Calculated properties

## amorphous In-Ga-Zn-O (In:Ga:Zn = 5:1:6), O atom (bonded to 1 In, 1 Ga and 2 Zn; 3.58 Å from the defect) at an O vacancy holding one H (charge +1; as H on metal; the missing O was bonded to 2 In and 2 Zn; nearest metals Zn at 1.9 Å, In at 2.0 Å, In at 2.2 Å, Zn at 2.4 Å and Zn at 3.0 Å)
r2SCAN meta-GGA results
remark: not checked against measurements; a learned potential made the glass; without the cell's charged background, about 0.2 eV higher per unit of positive charge; with the core hole its sign may differ
initial-state O 1s binding-energy shift (relative to its element's mean in the defect-free film): 0.10 eV
initial-state O 1s binding-energy shift (relative to the same atom without the defect): -0.04 eV

## amorphous SiO$_2$ with 4.1 OH/nm², tricarbonyl(cycloheptatriene)molybdenum adsorbed on a full inhibitor layer of butylphosphonic acid (bound by BuPO3H2 + OH* → PC4H10O3* + H2O; 3.4 per nm²), less one molecule per cell,, A = 1.45 nm² per cell
optB88-vdW//r²SCAN+rVV10 results
remark: not checked against measurements; one patch of a glass that a learned potential made; the slab has a lower form
molecular adsorption energy (negative if bound): -1.03 eV

## gaseous In(SiCl3)Cl2, name: dichloro(trichlorosilyl)indium
ωB97X-D3(BJ) results
In-Si distance: 2.515 Å
In-Cl distance (center to ligand): 2.305 Å
Cl-In-Cl angle: 113 degrees
Cl-In-Si angle: 124 degrees

## PtAl (P2$_1$3), free-standing (110) nanofilm (thickness 1.72 nm), 30 atomic layers, Al termination top and bottom, bulk-truncated d$_{12}$ = 0.65 Å to the mixed Al/Pt layer, 300 K, I ∥ [1-10]
PBEsol on rescaled r²SCAN geometries results
remark: not checked against measurements
ballistic conductance per width: 8.26 G₀/nm
ballistic conductance per cross-sectional area: 0.372 ×10¹⁵ S/m²
ratio to the bulk's ballistic conductance per area: 1.84
ratio to the bulk's conductivity (at the same constant relaxation time): 1.38

## reaction of the F⁻ anion with the silicon nitride model compound Si(NH$_2$)$_2$F-NHSiH$_3$ to break the Si–N bond under aqueous conditions, associative pathway, 4 additional explicit waters, etchant concentration 1 mol/L
LC-ωPBE-D3(BJ)/SMD//B3LYP-D4 results
remark: this method missed its lab check
Gibbs energy of the third intermediate relative to the separated reactants (adduct, 25 °C): 26.9 kJ/mol
Gibbs energy of the fourth intermediate relative to the separated reactants (adduct, 25 °C): 42.4 kJ/mol
Gibbs energy of the fifth transition state relative to the separated reactants (Si-N breaks, 25 °C): 60.1 kJ/mol
Gibbs energy of the product complex relative to the separated reactants (25 °C): -14.3 kJ/mol

## amorphous In-Ga-Zn-O (In:Ga:Zn = 1:2:1), O vacancy holding one H (charge 0; as H on metal; the missing O was bonded to 1 In and 2 Ga; nearest metals In at 1.5 Å, Ga at 1.8 Å, Zn at 2.3 Å, Ga at 2.8 Å and Zn at 3.7 Å)
r2SCAN meta-GGA results
remark: not checked against measurements; a learned potential made the glass; this form is never the stable one in HSE06
standard deviation of the whole ESR pattern from In, Ga and H hyperfine splittings: 309.3 mT
standard deviation of the whole ESR pattern from In, Ga and H hyperfine splittings (without the nucleus that adds most): 18.8 mT
participation ratio of the spin (as a share of a cell of about 170 atoms): 0.051

## C (Fd-3m), substitutional Cl impurity (Cl$_{C}$), charge -2, spin 1/2, about Cs symmetry, nucleus: C with 4 C at 1.53 to 1.54 Å, 3.73 Å from the atom with the most spin, mean of 2 alike
PBEsol on HSE06 geometries results
isotropic ¹³C hyperfine coupling a: 19.8 MHz
axial ¹³C hyperfine coupling b (A∥ = a + 2b): 1.01 MHz
net spin on the atom (in its Voronoi cell): 0.011 electrons

## bare Cu(111), reaction AlMe3 → AlMe2* + Me* (AlMe3 = trimethylaluminium) at a full inhibitor layer of butanethiol (bound by BuSH → C4H9S* + ½ H2; 6.1 per nm²), 1.48 nm² cell, gas at 10 Pa
transition-state theory on rev-vdW-DF2//r²SCAN+rVV10 results
remark: not checked against measurements; a higher saddle may lie on the way; no saddle was found; the inhibitors move aside, over an unknown barrier; the product can fall back, so it assumes a further step that takes 1 s; the products lie above the transition state; with estimated vibrations
log10 of the net rate per site in s⁻¹, ignoring competing reactions (150 °C): -46.5
log10 of the net rate per site in s⁻¹, ignoring competing reactions (250 °C): -40.0
log10 of the net rate per site in s⁻¹, ignoring competing reactions (350 °C): -35.6